Calculated properties

According to B3LYP-D4/C-PCM, the first transition state in the aqueous cleavage of the Si-O bond of Si(NH2)(OH)2-OSiH3 (a cluster model of silicon oxynitride) by acid hydrolysis with H3O⁺ (3 further explicit waters, etchant at 1 mol/L, associative path; at this point: Si-O forms) has a silicon–oxygen separation along the bond to the leaving group of 1.623 Å, a magnitude of the imaginary wavenumber of 135 1/cm, an interatomic distance r(Si-O) for the developing bond of 2.336 Å and a bond angle between the attacking and departing groups of 83 degrees.

At the B3LYP-D4/C-PCM level, the intermediate in the aqueous cleavage of the Si-O bond of Si(OH)2-O in the ring Si(OH)2O(Si(OH)2O)2 (a cluster model of strained SiO2) by H3PO4 (3 further explicit waters, etchant at 1 mol/L, associative path; at this point: adduct) shows a silicon–oxygen separation along the bond to the leaving group of 1.662 Å.

According to B3LYP-D4/C-PCM, the second transition state in the aqueous cleavage of the Si-O bond of SiF3-OSi(NH2)3 (a cluster model of silicon oxynitride) by HF2⁻ (3 further explicit waters, etchant at 1 mol/L, associative path; at this point: Si-F forms) has a silicon–oxygen separation along the bond to the leaving group of 1.705 Å, a magnitude of the imaginary wavenumber of 44 1/cm, an interatomic distance r(Si-F) for the developing bond of 2.744 Å and a bond angle between the attacking and departing groups of 84 degrees.

At the B3LYP-D4/C-PCM level, the intermediate in the aqueous cleavage of the Si-O bond of Si((CH2)3NH2)(OH)2-OSiH3 (a cluster model of a low-k film or a silane's monolayer) by F⁻ (3 further explicit waters, etchant at 1 mol/L, associative path; at this point: adduct) shows a silicon–oxygen separation along the bond to the leaving group of 1.762 Å, a length of the new Si-F bond of 1.840 Å and an angle of the new bond relative to the bond to the leaving group of 175 degrees.

At the ωB97X-D3(BJ) level, gaseous SiOF⁺ (singlet, cation of: fluorooxosilicon) shows an interatomic distance d(Si-O) of 1.487 Å, an interatomic distance d(Si-F) of 1.522 Å and a ∠F–Si–O of 180 degrees.

According to B3LYP-D4/C-PCM, the intermediate in the aqueous cleavage of the Si-O bond of Si(CH2NH2)(OH)2-OSiH3 (a cluster model of a low-k film or a silane's monolayer) by water (3 further explicit waters, in pure water, associative path; at this point: adduct) has a silicon–oxygen separation along the bond to the leaving group of 1.771 Å.

At the B3LYP-D4/C-PCM level, the second transition state for cleavage of the Si–O bond in the SiO₂ cluster model Si(OH)₃-OSiH₃ by HF₂⁻ in water (1 further explicit water, etchant at 1 mol/L, associative path; at this point: Si-O breaks and H transfer) shows a silicon–oxygen separation along the bond to the leaving group of 2.109 Å and a magnitude of the imaginary wavenumber of 93 1/cm.

According to B3LYP-D4/C-PCM, the first transition state in the aqueous cleavage of the Si-O bond of Si(OSiH3)2(OH)-OSiH3 (a cluster model of SiO2) by HO2⁻ (keeping its O-O bond) (3 further explicit waters, etchant at 1 mol/L, associative path; at this point: Si-O forms) has a silicon–oxygen separation along the bond to the leaving group of 1.633 Å, a magnitude of the imaginary wavenumber of 117 1/cm, an interatomic distance r(Si-O) for the developing bond of 2.517 Å and a bond angle between the attacking and departing groups of 76 degrees.